{"compound": "Ni8PdAuSn2", "space_group": "P-1", "method": "PET-OMat-S (machine-learned potential)", "bulk modulus [GPa]": 165}
{"compound": "ScRuIn intermetallic", "system": "(10-10)-cut slab, about 11 Å thick (on the ordered crystal's own axes)", "method": "PBEsol", "computed band gap [eV]": 0.0}
{"compound": "titanium niobium molybdenum nitride (Ti2NbMo3N6)", "space_group": "#146", "system": "Zr atom occupying a Ti lattice site (site 1 of 2), 1 in 8", "method": "r2SCAN", "energy of substitution [eV]": 0.7}
{"compound": "Pb10Mg2Te3Se6S3", "space_group": "I4/mmm", "method": "HSE06", "calculated density [g/cm^3]": 7.340, "mean distance to the closest neighbouring atom [angstrom]": 2.893, "a-axis lattice constant [angstrom]": 6.189, "unit-cell edge length c [angstrom]": 36.30, "mean nearest-neighbor distance dNN(S) [angstrom]": 2.640, "mean nearest-neighbor distance dNN(Te) [angstrom]": 2.973}